{"formula": "Na4AgVCl8", "sg": "Cmmm", "xc": "r2SCAN+U+rVV10", "Vzz at the Na nucleus [×10²¹ V/m²]": 0.25, "asymmetry parameter of the electric field gradient at Na": 0.37, "Na quadrupolar coupling magnitude [MHz]": 0.622, "position of the highest-frequency peak in the sodium NQR spectrum [MHz]": 0.318, "Vzz at the Ag nucleus [×10²¹ V/m²]": 5.99, "asymmetry parameter of the electric field gradient at Ag": 0.94}
{"formula": "LiNi₂P₃O₁₀", "sg": "P2₁/m", "xc": "r2SCAN+U", "Vzz at the Li nucleus [×10²¹ V/m²]": 0.29, "asymmetry parameter of the electric field gradient at Li": 0.54, "Li quadrupolar coupling magnitude [MHz]": 0.281, "position of the highest-frequency peak in the lithium NQR spectrum [MHz]": 0.147, "Vzz at the Ni nucleus [×10²¹ V/m²]": -1.09, "asymmetry parameter of the electric field gradient at Ni": 0.94}
{"formula": "CaMnCoC2", "sg": "I-4m2", "xc": "r2SCAN", "Vzz at the Ca nucleus [×10²¹ V/m²]": -2.38, "asymmetry parameter of the electric field gradient at Ca": 0.00, "Ca quadrupolar coupling magnitude [MHz]": 2.35, "position of the highest-frequency peak in the calcium NQR spectrum [MHz]": 0.503, "Vzz at the Mn nucleus [×10²¹ V/m²]": 6.57, "asymmetry parameter of the electric field gradient at Mn": 0.00}
{"formula": "Rb₂CoBr₄", "sg": "Pnma", "xc": "r2SCAN+U+rVV10", "Vzz at the Co nucleus [×10²¹ V/m²]": -0.82, "asymmetry parameter of the electric field gradient at Co": 0.79, "Co quadrupolar coupling magnitude [MHz]": 8.37, "position of the highest-frequency peak in the cobalt NQR spectrum [MHz]": 1.67}
{"formula": "In₂Se", "sg": "I4₁/amd", "xc": "r2SCAN+rVV10", "Vzz at the In nucleus [×10²¹ V/m²]": -12.9, "asymmetry parameter of the electric field gradient at In": 0.16, "In quadrupolar coupling magnitude [MHz]": 242, "position of the highest-frequency peak in the indium NQR spectrum [MHz]": 40.2, "Vzz at the Se nucleus [×10²¹ V/m²]": 6.92, "asymmetry parameter of the electric field gradient at Se": 0.00}
{"formula": "PrCo₂As₂", "sg": "I4/mmm", "xc": "r2SCAN", "Vzz at the Co nucleus [×10²¹ V/m²]": -3.00, "asymmetry parameter of the electric field gradient at Co": 0.00, "Co quadrupolar coupling magnitude [MHz]": 30.5, "position of the highest-frequency peak in the cobalt NQR spectrum [MHz]": 6.53, "Vzz at the As nucleus [×10²¹ V/m²]": 12.9, "asymmetry parameter of the electric field gradient at As": 0.00}
{"formula": "Sc3Mg2In3", "sg": "Immm", "xc": "r2SCAN", "Vzz at the Mg nucleus [×10²¹ V/m²]": -0.30, "asymmetry parameter of the electric field gradient at Mg": 0.41, "Mg quadrupolar coupling magnitude [MHz]": 1.43, "position of the highest-frequency peak in the magnesium NQR spectrum [MHz]": 0.417}
{"formula": "SrRhPdP₂", "sg": "I4̄m2", "xc": "r2SCAN", "Vzz at the P nucleus [×10²¹ V/m²]": 5.00, "asymmetry parameter of the electric field gradient at P": 0.08}
{"formula": "alpha-NaNH2", "sg": "Fddd", "xc": "r2SCAN", "Vzz at the Na nucleus [×10²¹ V/m²]": -1.07, "asymmetry parameter of the electric field gradient at Na": 0.50, "Na quadrupolar coupling magnitude [MHz]": 2.70, "position of the highest-frequency peak in the sodium NQR spectrum [MHz]": 1.40, "Vzz at the N nucleus [×10²¹ V/m²]": -7.40, "asymmetry parameter of the electric field gradient at N": 0.83}
{"formula": "Be2(BO3)Br", "sg": "R-3c", "xc": "r2SCAN", "Vzz at the Be nucleus [×10²¹ V/m²]": 0.48, "asymmetry parameter of the electric field gradient at Be": 0.00, "Be quadrupolar coupling magnitude [MHz]": 0.613, "position of the highest-frequency peak in the beryllium NQR spectrum [MHz]": 0.306, "Vzz at the B nucleus [×10²¹ V/m²]": 2.59, "asymmetry parameter of the electric field gradient at B": 0.00}
{"formula": "TlCuTeSe₃", "sg": "Cmcm", "xc": "r2SCAN+rVV10", "Vzz at the Te nucleus [×10²¹ V/m²]": -27.2, "asymmetry parameter of the electric field gradient at Te": 0.08}
{"formula": "GdZnAsO", "sg": "P4/nmm", "xc": "r2SCAN", "Vzz at the O nucleus [×10²¹ V/m²]": 0.47, "asymmetry parameter of the electric field gradient at O": 0.00, "O quadrupolar coupling magnitude [MHz]": 0.291, "position of the highest-frequency peak in the oxygen NQR spectrum [MHz]": 0.087}